half-Heusler BiNiSc by r²SCAN+rVV10 -> mass density 8.78 g/cm3, energy above the convex hull of competing phases -143 meV/atom, cohesive energy of the solid 4.60 eV per atom
CaGeN2 [Pna21] by r²SCAN -> mean atomic volume 13.6 A^3/atom
CoLaGe3 [I4mm] by r²SCAN -> ρ(300 K) for 8 nm × 8 nm wire from r2SCAN 40.1 μΩ cm
GaInPt [F-43m] by GGA-PBE -> formation energy per atom -0.47 eV per atom